First-principles data

Hg2Zn5Se5 (No. 6) by r2SCAN+rVV10 → volume per atom 23.7 Å3/atom
Mg2Pd3O8 (No. 12), wavelength: 193 by DFT-HSE06 → n(193 nm, HSE06) 1.47, Δn at 193 nm (HSE06 bands) 0.142
Nb4V3 (P6/mmm) by DFT-PBEsol → volume per atom 15.8 Å3/atom
dimolybdenum trisulfide (No. 2) by DFT-HSE06 → computed electronic band gap 0.09 eV
zinc molybdate (No. 12) by DFT-HSE06 → computed electronic band gap 4.45 eV [experiment: ZnMoO4 (wolframite, P2/c): band gap 3.22 eV]
CsGe2Br5 (No. 1) by HSEsol → volume per atom 34.4 Å3/atom
Ir3Sn2Bi (No. 189) by DFT-r2SCAN → modulus of rigidity (G) 79 GPa, Young's modulus (Y) 204 GPa
ordered In2Te3.5Se1.5 (No. 10) by r2SCAN+rVV10 → modulus of rigidity (G) 12 GPa, Young's modulus (Y) 29 GPa
TlBa2Sr2V3O12 (No. 142), temperature: 300 by DFT-r2SCAN → largest principal value of the lattice thermal conductivity tensor at 300 K calculated with the r²SCAN functional 0.95 W/(m·K), isotope-pure κph at T = 300 K, averaged over directions (BTE, r2SCAN) 0.94 W/(m·K), 4-phonon to total scattering rate ratio for heat-carrying modes (phonon BTE, r2SCAN, 300 K) 10.8 %, r2SCAN BTE mean free path Λ50 at 50% thermal conductivity accumulation at 300 K 3.5 nm, aa component of the lattice thermal conductivity tensor at 300 K (BTE with r2SCAN force constants) 0.95 W/(m·K), lattice contribution to the thermal conductivity along b at 300 K (Boltzmann transport, r2SCAN meta-GGA) 0.95 W/(m·K)
WRe (P4/nmm), (211) surface by DFT-PBEsol → specific surface energy 3.66 J/m2
Pt2SnS6 (No. 164) by r2SCAN+rVV10 → volume per atom 20.1 Å3/atom
La3Al5O12 garnet by DFT-r2SCAN → bulk elastic modulus 172 GPa
CsHo2Te3 (No. 164) by DFT-r2SCAN → volumetric mass density 6.65 g/cm3, E_compound − E_competing phases 12 meV per atom, D(EF) 0.27 per eV per atom
Ge2Bi2Po3Te2 (No. 164) by HSE06 with spin-orbit coupling → computed electronic band gap 0.00 eV
LaSiN2H (No. 29) by DFT-PBEsol → bulk elastic modulus 135 GPa
(131) LaBiO2Se surface (No. 63) by DFT-r2SCAN → specific surface energy 0.68 J/m2